Simulation summary

Compound & Symmetry & Case & Theory & Remark & Result \\
\hline
SnGeO4 & Cmmm & H_{i} & DD-RSH-CAM & - & transition level above valence band (+1/0) 4.25 eV; transition level below conduction band (+1/0) 0.02 eV \\
ZnInPS & R3m & S vacancy & r2SCAN with HSE06 band edges & further charges may be stable & transition level above valence band (+2/0) 0.61 eV; transition level below conduction band (+2/0) 1.08 eV \\
beta-RuP4 & P-1 & Ge on P's site, site 2i at 0.21 0.7 0.88 & r2SCAN with HSE06 band edges & - & transition level above valence band (0/-1) 0.18 eV; transition level below conduction band (0/-1) 1.75 eV \\
BaLa2ZnS5 & I4/mcm & Zn vacancy & HSE06 & - & transition level above valence band (+2/0) 0.62 eV; transition level below conduction band (+2/0) 1.71 eV; transition level above valence band (0/-2) 0.91 eV; transition level below conduction band (0/-2) 1.42 eV \\
Cd3SiO5 & P4/nmm & Li_{Cd}, site 4d at 0 0 0 & r2SCAN with HSE06 band edges & further charges may be stable & transition level above valence band (0/-1) 0.97 eV; transition level below conduction band (0/-1) 1.55 eV \\
ZnAlSbTe & R3m & Te on Sb's site & HSE06 & - & transition level above valence band (+1/-1) 1.90 eV; transition level below conduction band (+1/-1) 0.15 eV \\
monoclinic LaTaO4 & - & La_{Ta} & r2SCAN with HSE06 band edges & further charges may be stable & transition level above valence band (0/-1) 1.26 eV; transition level below conduction band (0/-1) 3.76 eV; transition level above valence band (-1/-2) 1.39 eV; transition level below conduction band (-1/-2) 3.64 eV \\
orthorhombic Sb2Se3 & Pnma & Br on Se's site, site 4c at 0.21 0.25 0.31 & r2SCAN+rVV10 with HSE06 band edges & - & transition level above valence band (+1/-1) 1.16 eV; transition level below conduction band (+1/-1) 0.25 eV \\
chalcopyrite CuAlSe2 & - & V_{Al} & r2SCAN with HSE06 band edges & further charges may be stable & transition level above valence band (-2/-3) 1.77 eV; transition level below conduction band (-2/-3) 0.50 eV \\
MoS2 & P6_3/mmc & F_{S} & HSE06 & The perfect crystal gains by a distortion that a defect or a carrier set off in another calculation, so it is probably unstable at 0 K, and these numbers are for the undistorted form & transition level above valence band (+1/0) 0.64 eV; transition level below conduction band (+1/0) 1.11 eV \\
corundum (Al2O3) & - & Y_{Al}–N_{O} center & r2SCAN & N_O–Y_Al(+4) may not be converged; the host may rearrange around N_O–Y_Al(+3); the host may rearrange around N_O–Y_Al(+4) & transition level above valence band (+4/+3) -0.34 eV \\
Cu2InAlTe4 & I-4 & V_{Cu}, site 2c at 0 0.5 0.25 & DD-RSH-CAM & - & transition level above valence band (0/-1) 0.05 eV; transition level below conduction band (0/-1) 1.85 eV \\